Calculated properties

Calculations on Ag3GaSiO5 [P-1] with r2SCAN meta-GGA yield a V/N of 13.4 Å³ per atom.

Calculations on Ti4O5 [I4/m] with r²SCAN+U yield a crystal density of 4.74 g cm⁻³.

With r2SCAN meta-GGA, we obtain for InMn2C [No. 194] a largest local moment of 2.45 μ_B, a saturation magnetisation μ_0M_s of 0.00 T, an abs(P(EF)) of 0.00 % and an energy advantage of parallel spin alignment over the best alternative arrangement of -29 meV per magnetic atom.

Calculations on a CoLaSi2(150) slab [No. 63] with r2SCAN meta-GGA yield a specific surface energy of 1.25 J/m^2.

With r2SCAN meta-GGA, we obtain for Sc2NbO5 [Pnnm] a crystal density of 4.19 g cm⁻³, a signed distance to the hull of all other phases (positive above) of 76 meV/atom and a cohesion energy of 6.99 eV/atom.

Calculations on BiCrMg2 [No. 63] with r²SCAN+rVV10 yield a magnetic moment of 0.00 μ_B/atom.

With HSE06 hybrid DFT, we obtain for Mn2Li2Na2P2S [No. 107] a computed Eg of 1.64 eV.

With r2SCAN meta-GGA, we obtain for Mn3CuLiSe4 [No. 215] a crystal density of 4.49 g cm⁻³, a signed distance to the hull of all other phases (positive above) of 13 meV/atom and a cohesion energy of 3.69 eV/atom.

With r²SCAN+rVV10, we obtain for Mn2ScSi2 [No. 139] a formation energy per atom of -0.60 eV/atom.

With r²SCAN+U, we obtain for WCrO4 [No. 113] a formation energy per atom of -2.26 eV/atom.

Calculations on LiSi3N4 [No. 36] with r2SCAN meta-GGA yield a formation energy per atom of -1.21 eV/atom.

With r2SCAN meta-GGA, we obtain for ScTaMn4 [R3m] a computed Eg of 0.00 eV.

With r²SCAN+U, we obtain for Fe4Ge3O12 [No. 1] a crystal density of 5.17 g cm⁻³ and a signed distance to the hull of all other phases (positive above) of 158 meV/atom.

Calculations on Cu2TaO3 [P2/c] with r2SCAN meta-GGA yield a crystal density of 7.54 g cm⁻³, a signed distance to the hull of all other phases (positive above) of 52 meV/atom, a cohesion energy of 5.92 eV/atom and a N(EF) of 0.07 per eV per atom.

Calculations on La2Sr3As4 [No. 12] with r2SCAN meta-GGA yield a formation energy per atom of -1.53 eV/atom.

With r2SCAN meta-GGA, we obtain for Pd3Sc7H8 [No. 186] (remark: the crystal is unstable) an energy required to liberate one H2 molecule of 0.91 eV per molecule.